First-principles data

Calculations on a Zr atom (in Cl2HOZr; bonded to O and 2 Cl, and to 2 O of the surface) of the adsorbed product of the step O-ZrCl3* + H2O → O-ZrCl2(OH)* + HCl (earlier: ZrCl4 binds at O-H and loses Cl as HCl) on amorphous InGaZnO4 with 6.9 OH per nm² (coverage 0.86 per nm²) with r²SCAN ΔSCF on r²SCAN+rVV10 geometries (remark: its lab check passed, but had no case like this; one small patch, and a learned potential made the glass; the surface is metastable, as it has a lower form; its calibration, in a metal, may not carry over; the product may have lower forms; less sure for a transition metal in a compound) yield a Zr 3d5/2 core-level binding energy (CLBE, from the surface's pre-adsorption vacuum level, aligned to one measured peak) of 186.29 eV.
With HSE06 ΔSCF on r²SCAN+rVV10 geometries, we obtain for a Zr atom (in C6H20HfN3O3Zr; bonded to 2 O and 3 N) of the adsorbed product of the step Hf-O-H* + Zr(NMe2)4 → Hf-O-Zr(NMe2)3* + HNMe2 (earlier: HfCl4 binds at O-H and loses Cl as HCl, then H2O replaces the grafted group's Cl with OH, releasing HCl (three times)) on OH-terminated α-cristobalite SiO$_2$(101) bearing 4.9 single Si–OH groups per square nanometer (surface coverage 0.61 nm⁻²) (remark: its lab check passed, but had no case like this; its calibration, in a metal, may not carry over; the product may have lower forms; less sure for a transition metal in a compound) a Zr 3d5/2 core-level binding energy (CLBE, from the surface's pre-adsorption vacuum level, aligned to one measured peak) of 185.92 eV.
Calculations on a surface Zr atom (bonded to 6 O; 1.8 Å below the adsorbate-free surface's top heavy atom) beside reacted XeF2 (split into Xe (with no bond to the surface) and 2 × F (on Zr)) on hydroxylated monoclinic ZrO2(-111), with 4.5 bridging OH per nm² (coverage 0.75 per nm²) with HSE06 ΔSCF on r²SCAN+rVV10 geometries (remark: its lab check passed, but had no case like this; its calibration, in a metal, may not carry over; other products may be lower; less sure for a transition metal in a compound) yield a Zr 3d5/2 core-level binding energy (CLBE, from the surface's pre-adsorption vacuum level, aligned to one measured peak) of 186.13 eV.
Calculations on a Zr atom (in Cl3Zr; bonded to 3 Cl, and to Si of the surface) of the adsorbed product of the step Si-H* + ZrCl4 → Si-ZrCl3* + HCl on H-terminated Si(100)-(2×1) (one H per dimer atom) (surface coverage 0.85 nm⁻²) with HSE06 ΔSCF on r²SCAN+rVV10 geometries (remark: its lab check passed, but had no case like this; its calibration, in a metal, may not carry over; the product may have lower forms; less sure, as electrons probably drifted into a level that the hole pulls down; less sure for a transition metal in a compound) yield a Zr 3d5/2 core-level binding energy (CLBE, from the surface's pre-adsorption vacuum level, aligned to one measured peak) of 186.32 eV.